Simulation summary

formula  space group  case  theory  result
CuP2  No. 14  free holes  HSE06 + SOC  largest ratio of power factor to scattering time at 300 K 25 ×10¹⁰ W/(m K² s); largest ratio of power factor to scattering time at 600 K 64 ×10¹⁰ W/(m K² s); largest ratio of power factor to scattering time at 900 K 91 ×10¹⁰ W/(m K² s)
Ca10O26P6  No. 147  -  r2SCAN meta-GGA  one-dimensional rms displacement of Ca atoms at 298 K 0.087 Å; one-dimensional rms displacement of P atoms at 298 K 0.070 Å; one-dimensional rms displacement of O atoms at 298 K 0.103 Å
ordered Mg0.5Zn0.5Te  No. 31  -  r2SCAN+rVV10 and r2SCAN  k²_max (thickness-shear mode) 0.2 %; maximum effective transverse piezoelectric coefficient e31,f 0.06 C/m2; highest figure of merit for piezoelectric energy harvesting 0.05 GPa
CrAg3O4F  No. 215  negative charge carriers (e⁻)  HSE06 + SOC  Seebeck coefficient S at T = 300 K and doping concentration 1e+18 cm⁻³ -669 uV/K; Seebeck coefficient S at T = 300 K and doping concentration 1e+19 cm⁻³ -471 uV/K; Seebeck coefficient S at T = 300 K and doping concentration 1e+20 cm⁻³ -276 uV/K; Seebeck coefficient S at T = 300 K and doping concentration 1e+21 cm⁻³ -110 uV/K